First-principles data

## Cu6Zn5Al (No. 12), palladium incorporated on the copper sublattice (Pd_Cu) (next to 1 Al and 7 Zn), 1 of 18 replaced
HSE results
N(E) within ~0.4 eV of EF: 0.194 states/eV per atom